{"formula": "Ta₃In", "sg": "P4/mmm", "case": "uniaxial strain ∥ [001]: +1.6%", "xc": "rMS-RPBEl", "average volume per atom [Å³/atom]": 18.7}
{"formula": "PbSnSe₂", "sg": "Cm", "xc": "rVV10", "average volume per atom [Å³/atom]": 30.3}
{"formula": "Sr₂Ag₄Ga₂SnSi", "sg": "C2", "xc": "r²SCAN+D3(BJ)-ATM", "remark": "doubtful: the cell and its end members may not have kept one structure", "enthalpy of mixing ΔH_mix from the Imm2 end members SrAg₂GaSn and SrAg₂GaSi [meV atom⁻¹]": -3.638}
{"formula": "Cd₂HfO₄", "sg": "C2/m", "case": "+1.5% isotropic strain within the (001) plane", "xc": "LDA", "calculated minimum direct band gap [eV]": 1.850}
{"formula": "Zr2CO", "sg": "P4/mmm", "xc": "HSE", "elastic stiffness constant C13 [GPa]": 89.38, "elastic stiffness constant C33 [GPa]": 559.2, "elastic stiffness constant C44 [GPa]": 118.1, "polycrystalline Poisson's ratio ν (Hill average)": 0.242, "longitudinal wave speed cL in a polycrystal [km s⁻¹]": 7.858, "vt (polycrystal) [km s⁻¹]": 4.584}
{"formula": "ScRuCo₂C", "sg": "P4/mmm", "case": "-2% isotropic strain within the (001) plane", "xc": "TASK", "mean density of states in a window of roughly ±0.2 eV centred on EF [states/eV per atom]": 0.300, "spin polarization near EF [%]": -56.10, "largest single-site spin moment (m_max) [Bohr magnetons]": 0.640}
{"formula": "TlBr₂I", "sg": "C2/m", "xc": "r²SCAN+rVV10", "a [Å]": 10.34, "b-axis lattice constant [Å]": 4.843, "lattice constant c [Å]": 5.721, "calculated density [g/cm^3]": 5.741, "average nearest-neighbor distance ⟨dNN⟩ [Å]": 2.866, "lattice angle β of the conventional cell [°]": 97.27}
{"formula": "ZrTiHfS6", "sg": "Cm", "xc": "r²SCAN+D3(BJ)", "calculated density [g/cm^3]": 4.388, "average nearest-neighbor distance ⟨dNN⟩ [Å]": 2.480, "a [Å]": 13.17, "b-axis lattice constant [Å]": 3.575, "lattice constant c [Å]": 8.494, "lattice angle β of the conventional cell [°]": 105.2}
{"formula": "CaSnPbTe3", "sg": "Imm2", "xc": "r²SCAN", "a [Å]": 4.559, "b-axis lattice constant [Å]": 6.428, "lattice constant c [Å]": 13.72, "calculated density [g/cm^3]": 6.188, "average nearest-neighbor distance ⟨dNN⟩ [Å]": 3.196}
{"formula": "LiScSn₂O₆", "sg": "R3", "case": "uniaxial strain ∥ [0001]: +1.2%", "xc": "r²SCAN", "lowest ω_opt(Γ) (< 0 if imaginary) [cm-1]": 168.2}
{"formula": "corundum-type Mn₂O₃", "xc": "r²SCAN+SOC", "net magnetization [μ_B/atom]": 1.60}
{"formula": "BaMg₃S₄", "sg": "P6₃/mmc", "xc": "SevenNet-0 (machine-learned potential)", "elastic stiffness constant C11 [GPa]": 59.56, "elastic stiffness constant C12 [GPa]": 60.90, "elastic stiffness constant C13 [GPa]": 42.82, "elastic stiffness constant C33 [GPa]": 114.3, "elastic stiffness constant C44 [GPa]": 21.80}
{"formula": "Rb₂TlInO₄", "sg": "P2/m", "case": "-1% isotropic strain within the (010) plane", "xc": "GGA-PBEsol", "calculated bandgap energy [eV]": 1.26}
{"formula": "MgY₂ScN", "sg": "P4/mmm", "xc": "WC", "mean density of states in a window of roughly ±0.2 eV centred on EF [states/eV per atom]": 0.716}
{"formula": "Sc₂SnSb", "sg": "R-3m", "case": "at the lattice parameters of Sc₂SnAs", "xc": "HSE", "mean density of states in a window of roughly ±0.2 eV centred on EF [states/eV per atom]": 0.276, "mean carrier speed at the Fermi energy [10⁵ m/s]": 7.520}
{"formula": "CrN", "sg": "P6₃mc", "xc": "PBEsol+DMFT", "calculated bandgap energy [eV]": 0.00}
{"formula": "InB₂N₂P", "sg": "P3m1", "xc": "HSE06+D3(BJ)", "remark": "doubtful: it relaxed to a cell whose proportions differ from the given one's by over 8%", "mean density of states in a window of roughly ±0.4 eV centred on EF [states/eV per atom]": 0.062, "Hill shear modulus [GPa]": 50.15, "modulus of elasticity (Hill average) [GPa]": 125.9, "elastic stiffness constant C11 [GPa]": 417.5, "elastic stiffness constant C12 [GPa]": 139.8, "elastic stiffness constant C13 [GPa]": 6.01}
{"formula": "CaRu₂P₂", "sg": "Fmmm", "xc": "PET-OMat-S (machine-learned potential)", "average volume per atom [Å³/atom]": 16.3}
{"formula": "K₂In₂PbSn", "sg": "P4mm", "xc": "BLYP", "remark": "doubtful", "mean density of states in a window of roughly ±0.4 eV centred on EF [states/eV per atom]": 0.363}
{"formula": "Hg6S2TeSe3", "sg": "P1", "xc": "Stillinger-Weber (force field)", "average volume per atom [Å³/atom]": 27.9}
{"formula": "BaSrCa₂Ge₂", "sg": "Pmn2₁", "xc": "HLE17", "average electron effective mass [m_e]": 0.32}
{"formula": "Ti₂PtNiAl₂", "sg": "P-6m2", "xc": "EAM (force field)", "elastic stiffness constant C44 [GPa]": 10.97, "polycrystalline Poisson's ratio ν (Hill average)": 0.401, "longitudinal wave speed cL in a polycrystal [km s⁻¹]": 4.276, "vt (polycrystal) [km s⁻¹]": 1.739, "Debye temperature from elastic wave velocities [K]": 233.4}
{"formula": "Ba2LaAu", "sg": "P4/mmm", "xc": "WC", "mean density of states in a window of roughly ±0.2 eV centred on EF [states/eV per atom]": 1.495, "mean carrier speed at the Fermi energy [10⁵ m/s]": 2.814}
{"formula": "alpha-VIr", "sg": "Cmmm", "xc": "TASK", "calculated bandgap energy [eV]": 0.00}
{"formula": "WTaMoRu", "sg": "P4mm", "xc": "PBEsol+SOC", "remark": "doubtful: it includes the strain energy of another functional's geometry", "heat of formation [eV per atom]": -0.08}
{"formula": "YVO₄", "sg": "I4₁/amd", "case": "-3% isotropic strain within the (001) plane", "xc": "r²SCAN", "calculated bandgap energy [eV]": 3.32, "observed": "unstrained YVO4 (I41/amd): band gap 3.8 eV"}
{"formula": "Hf₂PtSi₂", "sg": "Immm", "xc": "vdW-DF2", "calculated bandgap energy [eV]": 0.00}
{"formula": "HfAuCuAl", "sg": "F-43m", "xc": "HSE", "lowest ω_opt(Γ) (< 0 if imaginary) [cm-1]": 106.7}
{"formula": "ZnTeO₄", "sg": "P2/c", "case": "+1.2% isotropic strain within the (010) plane", "xc": "HSE", "calculated minimum direct band gap [eV]": 3.046, "energy relative to the unstrained structure [meV atom⁻¹]": 2.711, "direction-averaged in-plane stress σip (positive for tension) [GPa]": 3.202}
{"formula": "ordered Si₀.₅Ge₀.₅S₂", "sg": "P2₁", "xc": "PBE0", "remark": "doubtful: it includes the strain energy of another functional's geometry", "enthalpy of mixing ΔH_mix from the P21/c end members SiS₂ and GeS₂ [meV atom⁻¹]": -0.358}
{"formula": "AgBiSF₂", "sg": "Cmcm", "xc": "GGA-PBEsol", "average volume per atom [Å³/atom]": 19.3}
{"formula": "RuB", "sg": "P-6m2", "case": "+2.4% isotropic strain within the (11-20) plane", "xc": "GGA-PBEsol", "lowest ω_opt(Γ) (< 0 if imaginary) [cm-1]": 507.6}